* stannite-type Cu₂ZnSiTe₄, selenium at the copper position, on 1 of 10 sublattice sites: DFT-PBEsol substitution energy 1.56 eV